compound & space group & system & experiment & theory & remark & energy of formation [eV per atom] \\
\hline
InGa2N3 & Cm & - & - & r2SCAN+D3(BJ) & doubtful: it includes the strain energy of another functional's geometry & -0.4 \\
TaNbV$_{2}$O$_{10}$ & Pm & - & - & PBE & - & -2.5 \\
Rb$_{4}$SeS$_{4}$ & P-43m & - & - & MACE-MPA-0 (machine-learned potential) & - & -0.7 \\
ordered NiSe$_{0.5}$Te$_{0.5}$ & P4mm & - & - & r²SCAN & doubtful: it includes the strain energy of another functional's geometry & -0.2 \\
Ga$_{2}$AlSbAs$_{2}$ & Imm2 & - & - & LAK & doubtful: it includes the strain energy of another functional's geometry & -0.4 \\
Rb$_{3}$BrI$_{2}$ & P4/mmm & - & - & vdW-DF-C09 & doubtful: it includes the strain energy of another functional's geometry & -2.1 \\
ordered Sb$_{2}$Se$_{1.5}$Te$_{1.5}$ & C2/m & - & - & PET-MAD-S 1.6+D3(BJ) (machine-learned potential) & - & -0.2 \\
HfV$_{2}$TiO$_{8}$ & Pmmm & - & - & PBE & doubtful: it includes the strain energy of another functional's geometry & -2.7 \\
Y4P2S3 & P-43m & - & - & PBEsol & doubtful: it includes the strain energy of another functional's geometry & -1.4 \\
Zr$_{12}$MnNiTe$_{4}$ & P-62m & - & - & revPBE & doubtful: it includes the strain energy of another functional's geometry & -0.5 \\
tantalum monosulfide & P-6m2 & - & - & PET-OMAD-S (machine-learned potential) & - & -0.9 \\
PbSnI4 & P2/m & - & - & PBE+D3(BJ) & - & -0.9 \\
tantalum monocarbide & F-43m & - & TaC (Fm-3m): formation enthalpy = -35 kcal/mol (298 K) & PET-OMAD-S (machine-learned potential) & - & -0.1 \\
Si3As4 & P-43m & - & - & PBE & - & 0.0 \\
ordered Cs$_{0.25}$Na$_{0.75}$ & P4/mmm & - & - & MACE-MPA-0 (machine-learned potential) & - & 0.0 \\
ZrWSi & P-62m & - & - & MACE-MPA-0 (machine-learned potential) & - & -0.6 \\
ordered Sr$_{0.125}$Ca$_{0.875}$ & P-6m2 & - & - & PBEsol & - & 0.0 \\
ZrSeTe & P3m1 & freestanding sheet, layer number N = 1 & - & PBE+D3(BJ) & - & -1.0 \\
PtNiGe2 & Pmc21 & - & - & LDA & - & -0.5 \\
ordered Sn$_{0.25}$Si$_{0.25}$Ge$_{0.5}$ & I-42d & - & - & LDA & doubtful: it includes the strain energy of another functional's geometry & 0.0 \\
BaAu$_{2}$PbO$_{4}$ & C2/m & - & - & r²SCAN & doubtful: it includes the strain energy of another functional's geometry & -1.1 \\
Ga$_{6}$As$_{3}$PN$_{2}$ & P1 & - & - & r2SCAN+rVV10 & doubtful: it includes the strain energy of another functional's geometry & -0.4 \\
LaCI & C2/m & - & - & PET-OMat-S (machine-learned potential) & doubtful: it includes the strain energy of another functional's geometry & -1.0 \\
ordered Ge$_{0.5}$Si$_{0.5}$O$_{2}$ & P2$_{1}$2$_{1}$2 & - & - & PBE & - & -2.0 \\